Computed values

DFT (PBEsol) run on K6MnTe4 (space group P63mc), spins alternating (0001) planes finished: total magnetic moment per atom = 0.0 Bohr magnetons per atom